Computed values

Within r2SCAN meta-GGA, the 13 O atoms (those within 4 Å of the defect) at an O vacancy (charge +2; the missing O was bonded to 3 Ga; nearest metals Ga at 1.6 Å, Ga at 2.3 Å, Ga at 3.0 Å, Ga at 3.2 Å and Ga at 3.3 Å) in amorphous indium gallium zinc oxide with an atomic ratio of In:Ga:Zn = 1:4:1 (remark: not checked against measurements; a learned potential made the glass; includes a lasting rearrangement of the glass; without the cell's charged background, about 0.2 eV higher per unit of positive charge) is found to have an average initial-state O 1s core-level binding energy shift relative to the same atoms in the defect-free structure of 0.08 eV.
Within r2SCAN meta-GGA, the 15 O atoms (those within 4 Å of the defect) at an O vacancy holding one H (charge +1; as H on metal; the missing O was bonded to 3 In; nearest metals In at 2.1 Å, In at 2.3 Å, In at 2.5 Å, Zn at 3.4 Å and In at 3.5 Å) in amorphous indium gallium zinc oxide with an atomic ratio of In:Ga:Zn = 5:1:6 (remark: not checked against measurements; a learned potential made the glass; without the cell's charged background, about 0.2 eV higher per unit of positive charge) is found to have an average initial-state O 1s core-level binding energy shift relative to the same atoms in the defect-free structure of 0.13 eV.
The 12 O atoms (those within 4 Å of the defect) at an O vacancy (charge 0; the missing O was bonded to 3 In and 2 Zn; nearest metals Zn at 1.6 Å, In at 1.9 Å, In at 2.4 Å, Zn at 2.4 Å and In at 2.7 Å) in amorphous ternary oxide containing indium and zinc in a mole ratio of 1 to 2 was studied in r2SCAN meta-GGA (remark: not checked against measurements; a learned potential made the glass; includes a lasting rearrangement of the glass), where its average initial-state O 1s core-level binding energy shift relative to the same atoms in the defect-free structure equals -0.06 eV.
Within r2SCAN meta-GGA, the 11 O atoms (those within 4 Å of the defect) at interstitial H (charge -1; as H on metal; nearest metals Ga at 1.5 Å, Zn at 2.8 Å, Zn at 2.9 Å, Ga at 3.1 Å and Ga at 3.2 Å) in amorphous ternary oxide containing gallium and zinc in a mole ratio of 1 to 1 (remark: not checked against measurements; a learned potential made the glass; usually not the lowest form at this charge; without the cell's charged background, about 0.2 eV higher per unit of positive charge) is found to have an average initial-state O 1s core-level binding energy shift relative to the same atoms in the defect-free structure of -0.28 eV.